Calculated properties

When an oxygen interstitial in ferroelectric orthorhombic hafnia is calculated with DD-RSH-CAM, the (2+/0) thermodynamic transition level above the valence band edge is 1.65 eV, the (2+/0) thermodynamic transition level below the conduction band edge is 5.53 eV, the (0/2-) thermodynamic transition level above the valence band edge is 3.07 eV and the (0/2-) thermodynamic transition level below the conduction band edge is 4.12 eV. When Brᵢ migration in boron nitride (zinc-blende, +1 charge state) is calculated with RPA+ on r2SCAN's orbitals (remark: this method missed its lab check), the migration energy E_m for 3D transport is 5.57 eV. When a cerium atom occupying a gallium lattice site in indium gallium zinc oxide [R3m, No. 160] is calculated with r2SCAN with HSE06 band edges (remark: further charges may be stable), the no. of unpaired e⁻ (charge +1) is 0.00 and the no. of unpaired e⁻ (charge 0) is 1. When a randomly substituted solid solution of Ta₂V₀.₇₅Fe₀.₂₅O₆ [P4₂/mnm, No. 136] is calculated with r2SCAN+U, the volume is 12 Å3/atom. When a bromine atom occupying a selenium lattice site in arsenic selenide [C2/m, No. 12] (site 4i at 0.47 0 0.71, in the growth that favours it most) is calculated with r2SCAN+rVV10 with HSE06 band edges, the defect formation energy with E_F halfway between the VBM and CBM is 0.72 eV. When the (05-54) surface of Ba3GdInS6 [R-3c] (ending in S over S and S, from the bulk band edges) is calculated with HSE06, the electron affinity is 2.2 eV. We ran r2SCAN+U on a (001) slab of Ba1 F2 Mn1 O4 P1 [P2₁/c, No. 14] (O termination above O (out of BaPO), F, BaP (out of BaPO) and O, from the bulk band edges) and found that its E_vac − E_VBM is 7.2 eV. We ran r2SCAN on a (001) slab of Cu4 S3 Sr1 [Cmcm, No. 63] (SrS termination above Cu, from the bulk band edges) and found that its electron affinity is 3.1 eV. When the (010) surface of HgCN2 [P21/c] (ending in CN2 over Hg, from the bulk band edges) is calculated with HSE06, the E_vac − E_VBM is 7.3 eV. We ran r2SCAN on a (101) slab of Ag1 Ba1 F1 S1 [P4/nmm, No. 129] (S termination above AgF, from the bulk band edges) and found that its E_vac − E_VBM is 5.1 eV. When a strontium–zirconium defect pair (Sr_La–Zr_La) in A-lanthana is calculated with r2SCAN (remark: the host may rearrange around Sr_La–Zr_La(-1)), the (0/-) thermodynamic transition level above the valence band edge is 4.13 eV and the (-/2-) thermodynamic transition level above the valence band edge is 4.16 eV. When a beryllium interstitial in B3 beryllium telluride is calculated with r2SCAN with HSE06 band edges, the no. of unpaired e⁻ (charge +2) is 0.00, the no. of unpaired e⁻ (charge +1) is 1, the no. of unpaired e⁻ (charge 0) is 0.00 and the no. of unpaired e⁻ (charge -2) is 0.00. When a (101) slab of B2 Ca2 Ge1 O7 [P4̄2₁m, No. 113] (O (out of BO₃) termination above Ca, BO₂ (out of BO₃) and GeO) is calculated with r2SCAN, the shift of the outer O atoms toward the vacuum, relative to the slab midplane is -0.23 Å. We ran r2SCAN with HSE06 band edges on an aluminum atom occupying a zinc lattice site in barium zinc pyrophosphate [P1̄, No. 2] and found that its zero-phonon line for hole capture in charge state 0 is 5.33 eV, its Franck–Condon shift for hole capture at charge 0 is 1.95 eV, its average vibrational quantum for hole capture by a center of charge 0 is 56 meV, its Huang–Rhys factor S (lower bound, hole capture, q = 0) is 34.7, its ΔE_b (classical, nonradiative hole capture, q = 0) is 1.47 eV and its luminescence band maximum for radiative capture of a hole by the defect with charge 0 is 3.38 eV. When the (100) surface of Nb2Al [P42/mnm] (ending in Al over 2 Nb) is calculated with r2SCAN, the azimuthally averaged tensile surface stress is 2.0 N/m. We ran r2SCAN on the (110) surface of SrN2 [I4/mmm] (ending in SrN2 over SrN2) and found that its azimuthally averaged tensile surface stress is 0.9 N/m. We ran r2SCAN+rVV10 with HSE06 band edges on a fluorine atom occupying a sulfur lattice site in Ga1 S3 Y1 [Ama2, No. 40] (site 4b at 0.25 0.39 0.71) and found that its PL FWHM (300 K, hole capture, initial charge 0) is 0.54 eV. We ran r2SCAN on a randomly substituted solid solution of (MoₓTa₁₋ₓ)₂B (x = 0.75) [I4/mcm, No. 140] (remark: The cell didn't keep the structure that is given, since the atoms of one kind of site moved 0.20 Å together, so its values are those of a distorted form) and found that its volume is 12 Å3/atom. We ran r2SCAN with HSE06 band edges on a sulfur antisite on the zinc site in Hg1 S2 Zn1 [Pmn2₁, No. 31] and found that its ZPL energy for electron capture by the +1 charge state is 1.02 eV, its lattice relaxation energy for electron capture by the +1 charge state is 0.48 eV, its average phonon energy for electron capture in charge state +1 is 22 meV, its Huang–Rhys factor (lower bound) for electron capture in the +1 charge state is 21.3, its classical CC-diagram barrier to nonradiative electron trapping by a defect of charge +1 is 0.15 eV and its luminescence peak if a centre of charge +1 captures an electron radiatively is 0.54 eV. We ran r2SCAN on a (010) slab of P14 Sr3 [P2₁/c, No. 14] (half a plane of SrP₂ termination above P, from the bulk band edges) and found that its electron affinity is 2.4 eV. We ran r2SCAN+rVV10 with HSE06 band edges on a niobium atom occupying a molybdenum lattice site in 3R-molybdenum sulfide selenide [R3m, No. 160] (in the growth that favours it most) and found that its formation energy at the VBM for charge state 0 is 0.21 eV and its formation energy at the VBM for charge state -1 is 0.29 eV. When a fluorine–lanthanum defect pair (F_O–La_Hf) in hafnium orthosilicate [I4₁/amd, No. 141] is calculated with HSE06, the total spin moment for q = +1 is 1 μB and the total spin moment for q = 0 is 0 μB. We ran r2SCAN on the (107) surface of La3Cu4P4O2 [I4/mmm] (ending in Cu over O) and found that its shift of the outer Cu atoms toward the vacuum, relative to the slab midplane is -0.32 Å. When a (211) slab of Sn1 Zn1 Zr6 [Pm3̄, No. 200] (2 Zr termination above Zr₂ZnSn) is calculated with r2SCAN, the azimuthally averaged tensile surface stress is 1.9 N/m.